4H-SiC [P63mc], Y_Si defect, 4H phase, silicon k position, net charge -1 on the defect; PBEsol (partly with r2SCAN force constants) + T-matrix (remark: not checked against measurements; the defect's scattering is probably a little low; a charged defect's resonance can depend on the cell's size; from a small supercell, whose images affect the defect strongly); ν_res, lowest resonant scattering frequency of phonons, sharp or broad, from phase shifts 3.7 THz
wurtzite ZnO [P63mc], interstitial Fe, charge +3, 5 unpaired electrons; r2SCAN + T-matrix (remark: not checked against measurements; the defect's scattering is probably a little low; a charged defect's resonance can depend on the cell's size; leaves out scattering by the defect's spin or reorientation); ν_res, lowest resonant scattering frequency of phonons, sharp or broad, from phase shifts 1.6 THz
InP, Cr_In defect, charge state 0, 3 unpaired spins; r2SCAN + T-matrix (remark: not checked against measurements; leaves out scattering by the defect's spin or reorientation; rough, as its electronic state depends on the k-points); ν_res, lowest resonant scattering frequency of phonons, sharp or broad, from phase shifts 0.84 THz
GaAs, H_i defect, charge state -1; HSE06 (partly with r2SCAN force constants) + T-matrix (remark: not checked against measurements; the defect's scattering is probably a little low; a charged defect's resonance can depend on the cell's size; from a small supercell, whose images affect the defect strongly); ν_res, lowest resonant scattering frequency of phonons, sharp or broad, from phase shifts 1.8 THz
alpha-Ga2O3 [R-3c], As on Ga's site, neutral; HSE06 (partly with r2SCAN force constants) + T-matrix (remark: not checked against measurements); ν_res, lowest resonant scattering frequency of phonons, sharp or broad, from phase shifts 2.5 THz
alpha-Al2O3, Pt_Al defect, charge state +1; HSE06 (partly with r2SCAN force constants) + T-matrix (remark: not checked against measurements; the defect's scattering is probably a little low; a charged defect's resonance can depend on the cell's size); ν_res, lowest resonant scattering frequency of phonons, sharp or broad, from phase shifts 4.9 THz
BN [F-43m], Fe_i defect, q = +1, 1 unpaired spin; HSE06 (partly with r2SCAN force constants) + T-matrix (remark: not checked against measurements; the defect's scattering is probably a little low; a charged defect's resonance can depend on the cell's size; leaves out scattering by the defect's spin or reorientation; from a small supercell, whose images affect the defect strongly; rough, as a distortion around the defect is nearly unstable); ν_res, lowest resonant scattering frequency of phonons, sharp or broad, from phase shifts 4.2 THz
ZnInGaO4 [R3m], Co_Ga defect, chemically ordered model, uncharged defect, 2 unpaired e⁻; HSE06 (partly with r2SCAN force constants) + T-matrix (remark: not checked against measurements; leaves out scattering by the defect's spin or reorientation; the real, disordered material conducts heat much less well); ν_res, lowest resonant scattering frequency of phonons, sharp or broad, from phase shifts 5.4 THz
zincblende AlP [F-43m], Zn_i defect, charge state +2; r2SCAN + T-matrix (remark: not checked against measurements; the defect's scattering is probably a little low; a charged defect's resonance can depend on the cell's size); ν_res, lowest resonant scattering frequency of phonons, sharp or broad, from phase shifts 3.1 THz
β-Si3N4 [P63/m], Au on Si's site, charge -3, Au relaxed off the site; PBEsol (partly with r2SCAN force constants) + T-matrix (remark: not checked against measurements; the defect's scattering is probably a little low; a charged defect's resonance can depend on the cell's size; this method makes the pure crystal's conductivity far too high); ν_res, lowest resonant scattering frequency of phonons, sharp or broad, from phase shifts 2.1 THz
MgO, Pd_Mg defect, charge state 0, 2 unpaired spins; HSE06 (partly with r2SCAN force constants) + T-matrix (remark: not checked against measurements; leaves out scattering by the defect's spin or reorientation); ν_res, lowest resonant scattering frequency of phonons, sharp or broad, from phase shifts 5.1 THz
cubic BAs [F-43m], W_B defect, q = -1, W displaced from the lattice site on relaxation, similar to a vacancy–interstitial complex; r2SCAN + T-matrix (remark: not checked against measurements; rough, as its electronic state depends on the k-points); ν_res, lowest resonant scattering frequency of phonons, sharp or broad, from phase shifts 2.2 THz
Si, Te_Si defect, electrically neutral; HSE06 (partly with r2SCAN force constants) + T-matrix (remark: not checked against measurements; rough, as its electronic state depends on the k-points; the force constants are rough); ν_res, lowest resonant scattering frequency of phonons, sharp or broad, from phase shifts 2.2 THz
AlN, As_Al defect, defect charge -2, As relaxes away from the ideal site; PBEsol (partly with r2SCAN force constants) + T-matrix (remark: not checked against measurements; the defect's scattering is probably a little low; a charged defect's resonance can depend on the cell's size; from a small supercell, whose images affect the defect strongly); ν_res, lowest resonant scattering frequency of phonons, sharp or broad, from phase shifts 2.6 THz
zinc-blende AlAs [F-43m], H on As's site, neutral, H relaxed off the site, like an interstitial beside a vacancy; HSE06 (partly with r2SCAN force constants) + T-matrix (remark: not checked against measurements); ν_res, lowest resonant scattering frequency of phonons, sharp or broad, from phase shifts 4.5 THz
bixbyite In2O3 [Ia-3], Fe_In defect, In(S6) site, +2 charge state, 3 unpaired electrons; PBEsol (partly with r2SCAN force constants) + T-matrix (remark: not checked against measurements; the defect's scattering is probably a little low; a charged defect's resonance can depend on the cell's size; leaves out scattering by the defect's spin or reorientation; the change in the bonds probably reaches beyond the atoms calculated); ν_res, lowest resonant scattering frequency of phonons, sharp or broad, from phase shifts 2.9 THz
zincblende Ge0.5Si0.5, Pt_Si defect, ordered host, defect in charge state 0; r2SCAN + T-matrix (remark: not checked against measurements; rough, as its electronic state depends on the k-points; the real, disordered material conducts heat much less well; rough, as an atom is too loosely held to be harmonic); ν_res, lowest resonant scattering frequency of phonons, sharp or broad, from phase shifts 0.43 THz
ZnTe, vacancy on the Zn sublattice, charge state -2; r2SCAN + T-matrix (remark: not checked against measurements; the defect's scattering is probably a little low; a charged defect's resonance can depend on the cell's size; a lower structure may have been missed; this charge state may not be the stable one); ν_res, lowest resonant scattering frequency of phonons, sharp or broad, from phase shifts 2.4 THz
wurtzite BeO [P63mc], Ga_Be defect, charge state -1; PBEsol (partly with r2SCAN force constants) + T-matrix (remark: not checked against measurements; the defect's scattering is probably a little low; a charged defect's resonance can depend on the cell's size); ν_res, lowest resonant scattering frequency of phonons, sharp or broad, from phase shifts 3.1 THz
wurtzite GaN [P63mc], Ni on Ga's site, charge -1, 2 unpaired electrons; PBEsol (partly with r2SCAN force constants) + T-matrix (remark: not checked against measurements; the defect's scattering is probably a little low; a charged defect's resonance can depend on the cell's size; leaves out scattering by the defect's spin or reorientation; from a small supercell, whose images affect the defect strongly; sensitive to a small gap between the defect's levels); ν_res, lowest resonant scattering frequency of phonons, sharp or broad, from phase shifts 3.3 THz
monoclinic HfO2 [P21/c], interstitial Li, charge +1; PBEsol (partly with r2SCAN force constants) + T-matrix (remark: not checked against measurements; the defect's scattering is probably a little low; a charged defect's resonance can depend on the cell's size; the host's anharmonic force constants fit less well than usual); ν_res, lowest resonant scattering frequency of phonons, sharp or broad, from phase shifts 5.6 THz
AlSb, vacancy on the Sb sublattice, charge state +3; PBEsol (partly with r2SCAN force constants) + T-matrix (remark: not checked against measurements; the defect's scattering is probably a little low; a charged defect's resonance can depend on the cell's size; a lower structure may have been missed; this charge state may not be the stable one); ν_res, lowest resonant scattering frequency of phonons, sharp or broad, from phase shifts 3.3 THz
GaP, As_Ga defect, electrically neutral; r2SCAN + T-matrix (remark: not checked against measurements); ν_res, lowest resonant scattering frequency of phonons, sharp or broad, from phase shifts 2.0 THz
rutile SnO2, In_Sn defect, charge state -1; PBEsol (partly with r2SCAN force constants) + T-matrix (remark: not checked against measurements; the defect's scattering is probably a little low; a charged defect's resonance can depend on the cell's size); ν_res, lowest resonant scattering frequency of phonons, sharp or broad, from phase shifts 6.3 THz